{"compound": "CrPS₃Te", "space_group": "No. 12", "system": "2D slab, 2 layers", "method": "r²SCAN", "magnetic moment per atom [Bohr magnetons per atom]": 0.50}
{"compound": "AgCoF₄ (010)", "space_group": "No. 65", "system": "14.5 Å film", "method": "r²SCAN", "remark": "not the ground state", "magnetic moment per atom [Bohr magnetons per atom]": 0.67}
{"compound": "MnCo", "space_group": "P-3m1", "system": "(10-10) surface, 4.2 Å film", "method": "AM05", "remark": "doubtful", "magnetic moment per atom [Bohr magnetons per atom]": 0.62}
{"compound": "U4ReOsAl6", "space_group": "P-3m1", "system": "(10-10) surface, 13.6 Å film", "method": "SOGGA", "remark": "doubtful: the cells may differ in a second way, such as a distortion that only some of them made, so their differences needn't come from the stated change", "magnetic moment per atom [Bohr magnetons per atom]": 0.20}
{"compound": "Sr₂Mn₃As₂O₂", "space_group": "No. 139", "method": "vdW-DF", "magnetic moment per atom [Bohr magnetons per atom]": 0.80}
{"compound": "MnFe₃", "space_group": "No. 123", "method": "WC", "magnetic moment per atom [Bohr magnetons per atom]": 1.77}
{"compound": "W2MoVO8", "space_group": "Cmmm", "method": "r²SCAN", "remark": "doubtful", "magnetic moment per atom [Bohr magnetons per atom]": 0.42}
{"compound": "Ti3Ga2", "space_group": "C2/m", "method": "GGA-PBEsol", "magnetic moment per atom [Bohr magnetons per atom]": 0.15}